neodymium oxyselenide (Nd2O2Se) in P-3m1, No. 164 was studied in HSE (remark: 4f levels left out), where its theoretical smallest direct gap equals 3.62 eV.
KTlBeBr4 in P2_1/m, No. 11 was studied in HSE, where its theoretical smallest direct gap equals 5.29 eV, its theoretical band gap with SOC equals 4.73 eV and its theoretical direct band gap with SOC equals 4.75 eV.
LaHfSbO6 in P-31c, No. 163 was studied in HSE, where its theoretical smallest direct gap equals 5.58 eV, its theoretical band gap with SOC equals 5.45 eV and its theoretical direct band gap with SOC equals 5.54 eV.
Within HSE, LiScCl4 in P2/m, No. 10 is found to have a theoretical smallest direct gap of 4.52 eV and a theoretical band gap with SOC of 4.50 eV.
C4H3N3O4Zn in Pca2_1, No. 29 was studied in r²SCAN+rVV10, where its theoretical smallest direct gap equals 2.59 eV.
CaHfO3 in Imma was studied in HSE, where its theoretical smallest direct gap equals 5.66 eV, its theoretical band gap with SOC equals 5.63 eV and its theoretical direct band gap with SOC equals 5.63 eV.
LiTl3Ce2S6 in C2/m, No. 12 was studied in HSE, where its theoretical smallest direct gap equals 1.51 eV, its theoretical band gap with SOC equals 1.40 eV and its theoretical direct band gap with SOC equals 1.40 eV.
GaSbCl6 in P2_1/c, No. 14 was studied in HSE, where its theoretical smallest direct gap equals 4.77 eV, its theoretical band gap with SOC equals 4.66 eV and its theoretical direct band gap with SOC equals 4.66 eV.
AuIrTe2 in R-3m, No. 166 was studied in HSE, where its theoretical smallest direct gap equals 1.94 eV, its theoretical band gap with SOC equals 0.34 eV and its theoretical direct band gap with SOC equals 1.76 eV.
Within HSE, C22H20F12HgN4P2 in P-1, No. 2 is found to have a theoretical smallest direct gap of 4.77 eV, a theoretical band gap with SOC of 4.69 eV and a theoretical direct band gap with SOC of 4.71 eV.
Within HSE, CsDySiS4 in P2_12_12_1, No. 19 (remark: 4f levels left out) is found to have a theoretical smallest direct gap of 3.95 eV.
CsRb2AlSb2 in Ibam, No. 72 was studied in HSE, where its theoretical smallest direct gap equals 1.14 eV, its theoretical band gap with SOC equals 1.13 eV and its theoretical direct band gap with SOC equals 1.13 eV.
C18H28FeN14O2Se2 in P-1, No. 2 was studied in HSE, where its theoretical smallest direct gap equals 4.01 eV and its theoretical band gap with SOC equals 3.99 eV.
Within HSE, Pr3BiO6 in R-3, No. 148 (remark: 4f levels left out) is found to have a theoretical smallest direct gap of 3.85 eV.
Co3AsO8 in C2/m, No. 12 was studied in HSE, where its theoretical smallest direct gap equals 2.62 eV.
Within HSE, Ac2CoSnO6 in C2/m, No. 12 is found to have a theoretical smallest direct gap of 3.92 eV and a theoretical band gap with SOC of 3.90 eV.
Within r²SCAN, NaNbAs2O7 in P1 is found to have a theoretical smallest direct gap of 3.53 eV.
Within HSE, YWO4Br in P-1, No. 2 is found to have a theoretical smallest direct gap of 4.00 eV, a theoretical band gap with SOC of 3.71 eV and a theoretical direct band gap with SOC of 3.95 eV.
Mg3BeAl8O16 in P6_3mc, No. 186 was studied in r²SCAN, where its theoretical smallest direct gap equals 6.28 eV.
K3Au3As2 in R-3m, No. 166 was studied in HSE, where its theoretical smallest direct gap equals 1.39 eV, its theoretical band gap with SOC equals 1.13 eV and its theoretical direct band gap with SOC equals 1.13 eV.
sodium tetrasulfide (NaS2) in I-42d, No. 122 was studied in HSE, where its theoretical smallest direct gap equals 3.18 eV and its theoretical band gap with SOC equals 3.09 eV.
BaCaCdAs2 in Cmc2_1, No. 36 was studied in HSE, where its theoretical smallest direct gap equals 1.38 eV and its theoretical band gap with SOC equals 1.25 eV.
rubidium metaphosphate (RbPO3) in Cmcm, No. 63 was studied in HSE, where its theoretical smallest direct gap equals 6.36 eV and its theoretical band gap with SOC equals 6.36 eV.
Within r²SCAN+rVV10, Rb2AgYCl6 in P2_1/c, No. 14 is found to have a theoretical smallest direct gap of 4.47 eV.